Calculated properties

r²SCAN run on ordered Ta1.5Nb0.5Ni (Cmmm, #65), (012) surface plane, no spin finished: surface energy γ = 2.94 J/m²
r²SCAN run on KLa4AsTe4 (R-3m, #166) finished: G-modulus = 24 GPa, elastic modulus (E) = 60 GPa
GGA-PBEsol run on delta′-Ti2N (I41/amd) finished: bulk elastic modulus = 194 GPa
r²SCAN run on MgCdPtO4 (Cc, #9) finished: volume per atom = 12.2 Å3/atom
r²SCAN run on K3Pd8Hg (P63/mmc, #194), (10-12) surface plane finished: surface energy γ = 0.88 J/m²
r²SCAN run on PbRh4O8 (R-3m, #166), (0001) surface plane finished: work function φ = 4.48 eV
r2SCAN+rVV10 run on Cs15O4Te3 (P63/mmc, #194) (remark: the magnetic order is undecided) finished: magnetic moment = 0.04 μB per atom
r2SCAN+U run on AlV4O8 (R3m, #160) finished: volume per atom = 10.7 Å3/atom
r²SCAN run on Ca3MgHfSi3O12 (Ia-3, #206) finished: magnetic moment = 0.00 μB per atom
r²SCAN run on La3In2Ga3O12 (Ia-3d, #230) finished: bulk elastic modulus = 149 GPa
r2SCAN+rVV10 run on Mg2In12Sn10PTe23 (Imm2), (101) surface finished: surface energy γ = 0.41 J/m²
r2SCAN+U+rVV10 run on CuS4O13 (P-1, #2) finished: G-modulus = 12 GPa, elastic modulus (E) = 30 GPa